| formula | space group | system | method | remark | result |
|---|---|---|---|---|---|
| rhombohedral K1 S2 Sm1 | R$\bar{3}$m | at 300 K | r2SCAN+rVV10 | - | percentage ratio of third-order to harmonic forces under classical thermal sampling 20; 100 × τ$_{4ph}$⁻¹/τ$_{total}$⁻¹ for heat-carrying modes 7; off-diagonal contribution to lattice thermal conductivity in percent 2 |
| monoclinic Cs3 Sr2 Te6 U1 | C2/m | - | r2SCAN+rVV10 | - | √⟨u²⟩ per Cartesian component for Cs at 298 K 0.160 Å; √⟨u²⟩ per Cartesian component for Sr at 298 K 0.125 Å; √⟨u²⟩ per Cartesian component for U at 298 K 0.102 Å; √⟨u²⟩ per Cartesian component for Te at 298 K 0.124 Å |
| monoclinic Cu1 Mg1 Se3 Y1 | P2$_{1}$/m | at 300 K | r²SCAN | - | median phonon mean free path for heat conduction 18 nm; κ-weighted median phonon speed 2.1 km s⁻¹; median relaxation time of heat-carrying phonons 8.2 ps |
| orthorhombic Cu1 In1 S1 Se1 | I2$_{1}$2$_{1}$2$_{1}$ | - | r2SCAN with spin–orbit coupling | The undoped crystal's own electrons and holes change the coefficient by 10 μV/K or more up to 10¹⁸ per cm³ at 300 K, up to 10¹⁹ at 600 K and up to 10²⁰ at 900 K, and the second set's often at heavier doping and lower temperature too. Those values, of which some even have their sign reversed, hang on the gap, and on giving electrons and holes the same relaxation time. r2SCAN usually makes a gap too narrow. HSE06 gives these bands a gap of 0.97 eV | σ$_{a}$/τ (undoped, 300 K) 0.035 ×10¹⁸ per Ω m s; σ$_{a}$/τ (undoped, 600 K) 0.55 ×10¹⁸ per Ω m s; σ$_{a}$/τ (undoped, 900 K) 1.7 ×10¹⁸ per Ω m s; intrinsic σ/τ along b at room temperature 0.038 ×10¹⁸ per Ω m s; intrinsic σ/τ along b at 600 K 0.60 ×10¹⁸ per Ω m s; intrinsic σ/τ along b at 900 K 1.8 ×10¹⁸ per Ω m s |